monoclinic C14H11Cl2N (space group P21, No. 4)
functional: r²SCAN+rVV10
energy above the ground-state hull: 238 meV/atom
cohesive energy (E_coh): 5.07 eV per atom
ρ: 1.52 g/cm3

hexagonal Ba1 Ge1 Sb1 (space group P-6m2, No. 187)
functional: r²SCAN+rVV10
spectral position of the reflectivity minimum: 710 nm
dip reflectance: 32 %

orthorhombic K2 O2 Sn1 (space group P212121, No. 19)
functional: r²SCAN
principal component of the electric field gradient at the tin site: -24.0 ×10²¹ V/m²
EFG asymmetry (Sn): 0.43

monoclinic Mg1 O6 Sr2 W1 (space group P21/c, No. 14)
functional: r²SCAN
formation energy: -3.02 eV per atom

tetragonal Co1 Mg1 Sc1 Y1 (space group P4mm, No. 99)
functional: r²SCAN
lightness (L*): 77
colour parameter a*: -3
b* value: -2
C* value in CIELAB color space: 3

monoclinic C8H12CdN6S4 (space group P21/c, No. 14)
functional: r²SCAN+rVV10 shifted to the HSE06 gap
long-wavelength index of refraction: 1.83
electronic contribution to the dielectric constant: 3.36
RI at 589 nm: 1.88
Δn (long-wavelength limit): 0.235
optical anisotropy Δn (589 nm): 0.262
constringence: 27

orthorhombic In5 Li1 Y6 (space group Cmmm, No. 65)
functional: r²SCAN
ε″ (interband, 0.5 eV): 26
ε″ (interband, 0.75 eV): 18
ε″ (interband, 1 eV): 24
ε″ (interband, 1.25 eV): 35
ε″ (interband, 1.5 eV): 33
ε″ (interband, 2 eV): 23

tetragonal Pd2 Pt1 (space group I4/mmm, No. 139)
functional: r²SCAN
Pd 4d projected DOS at the Fermi level (states/eV per Pd atom): 1.26
Pt 5d projected DOS at the Fermi level (states/eV per Pt atom): 1.35